Computed values

rev-vdW-DF2//r2SCAN+rVV10 predicts that hexafluorobutadiene adsorbed on Si(100)-(2×1), with one F on each dimer atom (coverage 0.85 per nm², intact) (remark: not checked against measurements; at best metastable, as a reacted form is lower in r2SCAN+rVV10) has an adsorption energy (negative if bound) of -0.27 eV.